Computed values

- gaseous MoCl3(PMe3), name: trichloro(trimethylphosphine)molybdenum: r2SCAN-D4//ωB97X-D3(BJ) (remark: a ground state's spin is unsure) electronic energy difference E(doublet) − E(quartet) 0.14 eV
- Al [Fm-3m, #225], (111) cleavage through a layer of substitutional Ta on Al sites, Ta areal density 3.63 nm⁻², i.e. 1 per 4 in-plane primitive cells, uncharged cell, interlayer spacing 2.30 Å at the cut: r2SCAN+rVV10 on r2SCAN geometries (remark: not checked against measurements) relaxed work of separation W_sep (both surfaces combined) 2.46 J/m^2
- diamond-cubic Ge [Fd-3m], Ti on Ge's site, net spin 0 μB at charge 0 and 1 μB at charge -1: r2SCAN + one-dimensional multiphonon theory with HSE06 coupling (remark: other routes probably dominate; such values missed their lab check badly, and real capture can be far faster) direct nonradiative multiphonon electron capture cross section at T = 300 K, initial charge state 0 3e-20 cm²
- a-Si3N4 with 4.3 NH2/nm² and 4.3 NH/nm², Mo(CO)6 adsorbed on a full inhibitor layer of acetylacetone (enol) (bound by Hacac + NH2* → C5H7O2* + NH3; 3.4 per nm²), cell footprint 1.16 nm²: transition-state theory on HSE06-D3(BJ)//r2SCAN+rVV10 (remark: not checked against measurements; one patch of a glass that a learned potential made; the slab has a lower form; with estimated vibrations) Arrhenius desorption activation energy of the intact molecule at 250 °C 0.39 eV, log10[k_des,mol (s⁻¹)] at 150 °C 11.7, log10[k_des,mol (s⁻¹)] at 250 °C 12.7